{"formula": "Ba3Ir", "sg": "Cmmm", "xc": "r2SCAN+rVV10", "Ba 5d partial density of states at the Fermi level per eV per Ba atom": 0.58, "Ir 5d partial density of states at the Fermi level per eV per Ir atom": 0.14}
{"formula": "Ca2PdAl", "sg": "R3m", "xc": "r2SCAN+rVV10", "Ca 3d partial density of states at the Fermi level per eV per Ca atom": 0.40, "Pd 4d partial density of states at the Fermi level per eV per Pd atom": 0.15, "Al 3p partial density of states at the Fermi level per eV per Al atom": 0.86}
{"formula": "BaYAu", "sg": "P4/nmm", "xc": "DFT-r2SCAN", "Ba 5d partial density of states at the Fermi level per eV per Ba atom": 1.16, "Y 4d partial density of states at the Fermi level per eV per Y atom": 1.26, "Au 5d partial density of states at the Fermi level per eV per Au atom": 0.058}
{"formula": "BaSr2Ga2", "sg": "Cmc21", "xc": "r2SCAN+rVV10", "Ba 5d partial density of states at the Fermi level per eV per Ba atom": 0.60, "Sr 4d partial density of states at the Fermi level per eV per Sr atom": 0.44, "Ga 4s partial density of states at the Fermi level per eV per Ga atom": 0.012, "Ga 4p partial density of states at the Fermi level per eV per Ga atom": 0.49}
{"formula": "Ni4N", "sg": "Pm-3m", "xc": "DFT-r2SCAN", "Ni 3d partial density of states at the Fermi level per eV per Ni atom": 0.93, "N 2p partial density of states at the Fermi level per eV per N atom": 0.43}
{"formula": "NiPd6Cu5", "sg": "Cmmm", "xc": "DFT-r2SCAN", "Ni 3d partial density of states at the Fermi level per eV per Ni atom": 0.66, "Pd 4d partial density of states at the Fermi level per eV per Pd atom": 0.21, "Cu 3d partial density of states at the Fermi level per eV per Cu atom": 0.17}
{"formula": "Co2Ni3Pt3", "sg": "Pmmm", "xc": "DFT-r2SCAN", "Co 3d partial density of states at the Fermi level per eV per Co atom": 1.06, "Ni 3d partial density of states at the Fermi level per eV per Ni atom": 0.83, "Pt 5d partial density of states at the Fermi level per eV per Pt atom": 0.43}
{"formula": "SrIrGe", "sg": "P4/nmm", "xc": "r2SCAN+rVV10", "Sr 4d partial density of states at the Fermi level per eV per Sr atom": 0.48, "Ir 5d partial density of states at the Fermi level per eV per Ir atom": 0.28, "Ge 4s partial density of states at the Fermi level per eV per Ge atom": 0.040, "Ge 4p partial density of states at the Fermi level per eV per Ge atom": 0.22}
{"formula": "BaMgP", "sg": "P4/nmm", "xc": "r2SCAN+rVV10", "Ba 5d partial density of states at the Fermi level per eV per Ba atom": 0.65, "P 3p partial density of states at the Fermi level per eV per P atom": 0.026}
{"formula": "Ba3MgAg", "sg": "Cmcm", "xc": "DFT-r2SCAN", "Ba 5d partial density of states at the Fermi level per eV per Ba atom": 0.97, "Ag 4d partial density of states at the Fermi level per eV per Ag atom": 0.035}
{"formula": "Ti5CrMn4", "sg": "P4/mmm", "xc": "DFT-r2SCAN", "Ti 3d partial density of states at the Fermi level per eV per Ti atom": 0.47, "Cr 3d partial density of states at the Fermi level per eV per Cr atom": 0.21, "Mn 3d partial density of states at the Fermi level per eV per Mn atom": 0.83}
{"formula": "Sr5Ag", "sg": "C2/m", "xc": "DFT-r2SCAN", "Sr 4d partial density of states at the Fermi level per eV per Sr atom": 0.68, "Ag 4d partial density of states at the Fermi level per eV per Ag atom": 0.022}
{"formula": "LaCeAg2Sb4", "sg": "P4mm", "xc": "r2SCAN+rVV10", "La 5d partial density of states at the Fermi level per eV per La atom": 0.16, "La 4f partial density of states at the Fermi level per eV per La atom": 0.056, "Ce 5d partial density of states at the Fermi level per eV per Ce atom": 0.17, "Ce 4f partial density of states at the Fermi level per eV per Ce atom": 1.42, "Ag 4d partial density of states at the Fermi level per eV per Ag atom": 0.040, "Sb 5s partial density of states at the Fermi level per eV per Sb atom": 0.020}
{"formula": "FeCoPt6", "sg": "P4/mmm", "xc": "DFT-r2SCAN", "Fe 3d partial density of states at the Fermi level per eV per Fe atom": 0.50, "Co 3d partial density of states at the Fermi level per eV per Co atom": 0.54, "Pt 5d partial density of states at the Fermi level per eV per Pt atom": 0.83}
{"formula": "BaSrRu2Si2", "sg": "P4mm", "xc": "r2SCAN+rVV10", "Ba 5d partial density of states at the Fermi level per eV per Ba atom": 0.47, "Sr 4d partial density of states at the Fermi level per eV per Sr atom": 0.34, "Ru 4d partial density of states at the Fermi level per eV per Ru atom": 0.43, "Si 3p partial density of states at the Fermi level per eV per Si atom": 0.28}
{"formula": "Sr7Ca2", "sg": "P-31m", "xc": "DFT-r2SCAN", "Sr 4d partial density of states at the Fermi level per eV per Sr atom": 0.33, "Ca 3d partial density of states at the Fermi level per eV per Ca atom": 0.20}